Calculated properties

Task: estimate the r²SCAN result for TiAgLaO₄ (space group P4/nmm).
Answer: ρ_calc 6.37 g/cm^3, E_compound − E_competing phases 83 meV atom⁻¹ and cohesive energy 6.07 eV per atom

Task: estimate the r²SCAN result for monoclinic WO3 (space group P21/c).
Answer: ρ_calc 7.18 g/cm^3, E_compound − E_competing phases -48 meV atom⁻¹ and cohesive energy 6.44 eV per atom
In experiments on it, the density is 7.16 g/cm³ (crystalline, approximate) and the cohesive energy is 2439.8 kJ/mol (standard enthalpy of atomisation at 298 K).

Q: What does r2SCAN+rVV10 give for Hg3SeS2 (space group Cc)?
A: The ρ_calc is 7.73 g/cm^3, the E_compound − E_competing phases is 38 meV atom⁻¹ and the cohesive energy is 2.05 eV per atom.

Q: What does r²SCAN give for Bi₂Ag₂Ca (space group P4/nmm)?
A: The ρ_calc is 8.13 g/cm^3, the E_compound − E_competing phases is 121 meV atom⁻¹, the cohesive energy is 2.75 eV per atom and the N(E_F) is 0.23 per eV per atom.

Q: What does r2SCAN+U give for TbFeO3 (space group Pnma)?
A: The ρ_calc is 7.69 g/cm^3 and the E_compound − E_competing phases is -19 meV atom⁻¹.
Experiment gives TbFeO3 (Pnma) a density of 7.66 g/cm³ (orthorhombic perovskite).

Task: estimate the r²SCAN result for SrHfAs2 (space group R-3m).
Answer: ρ_calc 7.01 g/cm^3, E_compound − E_competing phases -107 meV atom⁻¹, cohesive energy 4.80 eV per atom and N(E_F) 0.10 per eV per atom

Q: What does r²SCAN give for PtMg (space group P4/mmm)?
A: The ρ_calc is 11.79 g/cm^3, the cohesive energy is 4.61 eV per atom and the N(E_F) is 0.195 per eV per atom.

Task: estimate the HSE result for NbScPr₂O₇ (space group Imma).
Answer: ρ_calc 5.93 g/cm^3 and E_compound − E_competing phases 27 meV atom⁻¹